DFT results

amorphous Al2O3 with 7.2 F atoms/nm², surface Al atom (bonded to 4 O; 2.7 Å below the surface's top heavy atom) | PBEsol ΔSCF on r2SCAN+rVV10 geometries (remark: its lab check passed, but had no case like this; one small patch, and a learned potential made the glass; the surface is metastable, as it has a lower form) | Al 2p3/2 binding energy shift relative to the substrate peak: 0.36 eV
clean NiAl(110) surface, surface Al atom (bonded to 8 Ni and 5 Al, and to C of the adsorbate; 2.0 Å below the adsorbate-free surface's top heavy atom) beside reacted CF (split into C (on Al and Ni) and F (on Al)), coverage 1.08 × 10¹⁴ cm⁻² | PBEsol ΔSCF on r2SCAN+rVV10 geometries (remark: its lab check passed, but had no case like this; other products may be lower) | Al 2p3/2 binding energy shift relative to the substrate peak: 0.19 eV
clean RuAl(110) surface, surface Al atom (bonded to 6 Ru and 2 Al, and to 2 F of the adsorbate; 0.2 Å above the adsorbate-free surface's top heavy atom) beside reacted SF6 (split into F3S (on Ru), 2 × F (on Al and Ru) and F (on Al)), coverage 1.00 × 10¹⁴ cm⁻² | RPBE ΔSCF on r2SCAN+rVV10 geometries (remark: its lab check passed, but had no case like this; other products may be lower) | Al 2p3/2 binding energy shift relative to the substrate peak: 1.36 eV
clean AlN(10-10) surface, surface Al atom (bonded to 3 N, and to C of the adsorbate; 0.1 Å above the adsorbate-free surface's top heavy atom) beside reacted CF2 (split into CF (on Al and N) and F (on Al)), coverage 1.08 × 10¹⁴ cm⁻² | r2SCAN ΔSCF on r2SCAN+rVV10 geometries (remark: its lab check passed, but had no case like this; other products may be lower) | Al 2p3/2 binding energy shift relative to the substrate peak: 0.89 eV | initial-state part of BE(Al 2p3/2) − BE(substrate Al 2p3/2): 0.78 eV | core-hole screening contribution to the Al 2p3/2 BE shift relative to the substrate signal: 0.11 eV